single Nb-for-Si substitution 4.5 Å deep in the Mo/Si-terminated (110) slab of tetragonal MoSi2 / rev-vdW-DF2 (remark: this method missed its lab check on pure metals) / E_sub (Nb replacing Si, solid Nb and Si as references) 2.24 eV
Nb on one top-plane Si site of the Si-terminated C49-TiSi2(021) surface, b the longest axis and a the shortest / rev-vdW-DF2 (remark: this method missed its lab check on pure metals; the real surface would probably be partly covered by its own adatoms; metastable, as the impurity lies lower away from the site) / E_sub (Nb replacing Si, solid Nb and Si as references) 1.48 eV / segregation energy relative to the equivalent site 5.4 Å below the surface (negative if this site is favored) 0.21 eV
Hf in place of one Ni atom 1.6 Å below the Ni/Si-terminated NiSi(010) surface, axes b < a < c, Hf relaxes off the site / rev-vdW-DF2 (remark: this method missed its lab check on pure metals; metastable, as a structure with a displaced host atom lies lower) / ΔE for host + Hf(s) → host with Hf replacing one Ni + Ni(s, ferromagnetic) 0.70 eV / segregation energy relative to the equivalent site 5.0 Å below the surface (negative if this site is favored) -1.46 eV
Zr on W's site in amorphous W64B20N16, mean over sites / PBEsol on r2SCAN geometries (remark: not checked against measurements; a learned potential made the glass) / E_sub with μ_Zr and μ_W set to the bulk elements -0.51 eV
substitutional In at the Ti site 0.8 Å below the Si/Ti-terminated TiSi(210) surface, setting with a > c > b, off-site relaxation of In / rev-vdW-DF2 (remark: this method missed its lab check on pure metals) / substitution energy E_sub with InH3 gas minus 3/2 H2 as the In reservoir and solid Ti as the Ti reservoir 0.02 eV / segregation energy relative to the equivalent site 5.1 Å below the surface (negative if this site is favored) -1.93 eV
substitutional Nb at the Ni site 2.1 Å below the Al/Ni-terminated NiAl(110) surface / BEEF-vdW on rescaled rev-vdW-DF2 geometries (remark: the same calculation in rev-vdW-DF2 missed its lab check on pure metals) / ΔE for host + Nb(s) → host with Nb replacing one Ni + Ni(s, ferromagnetic) 2.19 eV / segregation energy relative to the equivalent site 4.2 Å below the surface (negative if this site is favored) 0.00 eV
single substitutional Nb impurity in the surface plane of Rh(110) / BEEF-vdW on rescaled rev-vdW-DF2 geometries (remark: the same calculation in rev-vdW-DF2 missed its lab check on pure metals) / E_sub (Nb replacing Rh, solid Nb and Rh as references) -1.49 eV / segregation energy relative to the equivalent site 5.2 Å below the surface (negative if this site is favored) 0.41 eV
Ir in place of one Si atom 2.6 Å below the Si-terminated MnP-type RhSi(011) surface, axes b < a < c / RPBE on rescaled rev-vdW-DF2 geometries (remark: the same calculation in rev-vdW-DF2 missed its lab check on pure metals) / E_sub (Ir replacing Si, solid Ir and Si as references) 3.30 eV / segregation energy relative to the equivalent site 4.2 Å below the surface (negative if this site is favored) -0.29 eV